the reaction Ru(CH3NC(CH3)NCH2)(Me-amd)(CO)2* → Ru(Me-amd)(CO)2* + CH3NC(CH3)NCH2* on Ru(0001) (Me-amd: N,N'-dimethylacetamidinate) was studied in harmonic transition-state theory on RPBE//rev-vdW-DF2 (remark: a ligand is bound by another atom than usual; the barrier may be far too high, as the path may not begin at the reactant's lowest pose; no saddle, as the path falls straight to the products), where its log10 of the backward rate constant in site⁻¹ s⁻¹ at 300 °C and unit coverages equals 1.8.